Calculated properties

compound  symmetry  functional  magnetization M [μB per atom]
Mn2Co3  R-3m  r2SCAN meta-GGA  2.47